Calculated properties

According to DFT (r2SCAN), chalcopyrite As₂BeSn in No. 122 has a lattice contribution to the thermal conductivity at 300 K, maximized over direction (Boltzmann equation, r2SCAN functional) of 26.68 W/(m K). According to r2SCAN+rVV10, Mn₃S₄V in No. 221 (temperature: 300, grain: 20) (remark: without scattering by spins) has a lattice contribution to the thermal conductivity at 300 K, maximized over direction (Boltzmann equation, r2SCAN functional) of 9.35 W/(m K), an average LTC at 300 K excluding isotope scattering, from r2SCAN Boltzmann transport calculations of 9.36 W/(m K), a lattice thermal conductivity along the a axis at 300 K from the Boltzmann transport equation with r2SCAN of 9.35 W/(m K), a lattice thermal conductivity along the b axis at 300 K (BTE, r2SCAN) of 9.35 W/(m K) and a phonon thermal conductivity along the c axis at 300 K from r2SCAN Boltzmann transport calculations of 9.35 W/(m K). In experiments on O8W2Zr (P213), the thermal conductivity is 0.8 W/(m K) (298 K). At the r2SCAN+rVV10 level, O₈W₂Zr in No. 15 (temperature: 300) shows a lattice contribution to the thermal conductivity at 300 K, maximized over direction (Boltzmann equation, r2SCAN functional) of 10.25 W/(m K), an average LTC at 300 K excluding isotope scattering, from r2SCAN Boltzmann transport calculations of 6.63 W/(m K), a four-phonon (4ph) share of scattering among the phonons responsible for heat transport at 300 K from the Peierls–Boltzmann equation in r2SCAN of 9.0 %, a Λ at κ_cum/κ_L = 0.5 (r2SCAN phonon BTE, 300 K) of 51.4 nm, a lattice thermal conductivity along the a axis at 300 K from the Boltzmann transport equation with r2SCAN of 2.87 W/(m K) and a lattice thermal conductivity along the b axis at 300 K (BTE, r2SCAN) of 7.43 W/(m K). According to DFT (r2SCAN), P₈PbZn in No. 11 has a lattice contribution to the thermal conductivity at 300 K, maximized over direction (Boltzmann equation, r2SCAN functional) of 6.33 W/(m K).